Computed values

compound & symmetry & case & theory & remark & energy of formation [eV/atom] & expt. \\
\hline
HfZrO4 & P-4m2 & - & SevenNet-0 (machine-learned potential) & - & -3.43 & - \\
GeZr2O6 & Immm, No. 71 & - & revPBE & doubtful: it includes the strain energy of another functional's geometry & -2.34 & - \\
FeMnNi & P3m1, No. 156 & - & PET-OMat-S (machine-learned potential) & - & 0.04 & - \\
TiNbAl4 & Amm2, No. 38 & - & LDA & doubtful: it includes the strain energy of another functional's geometry & -0.33 & - \\
MgIn3 & P4/mmm, No. 123 & relaxed from Cmmm & LDA & - & -0.05 & - \\
InCuO & Pma2, No. 28 & - & optB88-vdW & doubtful: it relaxed to a cell whose proportions differ from the given one's by over 8% & -0.60 & - \\
PbZrO3 & Amm2, No. 38 & - & vdW-DF-cx & - & -2.71 & - \\
SnZr3Ge4 & P3m1, No. 156 & - & PBE & - & 0.06 & - \\
ordered PtSi0.25Ge0.75 & Pm, No. 6 & - & PET-MAD-S 1.6 (machine-learned potential) & - & -0.52 & - \\
Ta2Nb3VN6 & P3m1, No. 156 & ordered, space group P3m1, 0% unlike pairs & r2SCAN+rVV10 & doubtful: it includes the strain energy of another functional's geometry & -1.42 & - \\
ordered Cs1.5K0.5AgSb & Pm, No. 6 & - & RPBE & doubtful: it includes the strain energy of another functional's geometry & -0.38 & - \\
ordered Hf0.5Ti0.5NbSi4 & Amm2, No. 38 & - & r2SCAN & doubtful: it includes the strain energy of another functional's geometry & -0.46 & - \\
ordered WZrSe3.5Te0.5 & P3m1, No. 156 & - & r2SCAN+rVV10 & doubtful: it includes the strain energy of another functional's geometry & -0.86 & - \\
ordered Mo0.5W0.5PCl & P-6m2, No. 187 & - & LDA & - & -0.38 & - \\
AgLi2N & P4/mmm, No. 123 & - & LDA & doubtful: it includes the strain energy of another functional's geometry & -0.21 & - \\
SiO2 & I4/mmm, No. 139 & - & TPSS & doubtful: it includes the strain energy of another functional's geometry & -2.89 & SiO2 (amorphous, glass): formation enthalpy -903.49 kJ/mol, or -3.1213 eV/atom \\
RbCuVN2 & P-4m2, No. 115 & - & PET-OMat-S (machine-learned potential) & - & -0.25 & - \\
IrCu2Al3 & Fmm2, No. 42 & - & PBE & doubtful: it includes the strain energy of another functional's geometry & -0.24 & - \\
Sc3RuC4 & Immm, No. 71 & - & r2SCAN & - & -0.66 & - \\
rock salt CdTe & - & - & PBE & - & -0.28 & CdTe (F-43m): formation enthalpy -92.5 kJ/mol, or -0.479 eV/atom (single crystal, 298 K) \\
NbIr & P4/mmm, No. 123 & - & PBEsol & - & -0.53 & - \\
Ti2V & P-6m2, No. 187 & - & PW91 & - & 0.09 & - \\
3R-MoSSe & R3m, No. 160 & - & PBE+D3(BJ) & - & -0.85 & - \\
BaFeSiO4 & Pnma & - & PBE+U & - & -2.85 & - \\